crystal	case	functional	remark	result
hydrogenated amorphous silicon-carbon alloy (a-SiC:H) with 42 at.% H (model composition Si40C44H60)	reaction Si-H + H2S → Si-SH + H2 of one molecule with one Si-H bond, attack at Si bearing 2 H and 2 C, leaving H attached to 1 Si, one 1.49 Å bond chosen as representative	rev-vdW-DF2 on r²SCAN+rVV10 geometries	not checked against measurements; the glass is a bond-switching model	energy of the molecule beside the bond before it reacts (relative to the free gas and the empty glass) 0.33 eV
clean Co(0001) surface	band of the bend of CH bonded to two C and Co (the 3rd highest in wavenumber of 3 such; 2 modes per cell) at the reacting site after the step aniline → NHPh* + H* (aniline dissociates at a bond to H), slab model with a cell area of 0.8 nm²	r²SCAN+rVV10	the product may have lower forms	share of the named motion in the band 75 %